First-principles data

melt-quenched amorphous InGaZnO₄ (quench rate 270 K/ps), In atom (neighbours O at 2.09, 2.09, 2.11, 2.18 and 2.24 Å; nearest metal In at 3.10 Å; 7.96 Å from the defect) at an O vacancy holding one H (charge 0; as H on metal; the missing O was bonded to 2 In, 1 Ga and 1 Zn; nearest metals Ga at 1.8 Å, Zn at 1.8 Å, In at 2.3 Å, In at 3.5 Å and In at 3.6 Å) by HSE06 on r2SCAN geometries (remark: not checked against measurements; a learned potential made the glass; this method's Ga and In couplings were 30 to 70% too small in two measured radicals; the isotropic part lacks core polarization; this form is never the stable one in HSE06) → isotropic ¹¹⁵In hyperfine coupling 38.8 MHz, principal ¹¹⁵In hyperfine value (smallest in size) 36.7 MHz, principal ¹¹⁵In hyperfine value (middle in size) 36.9 MHz, principal ¹¹⁵In hyperfine value (largest in size) 42.9 MHz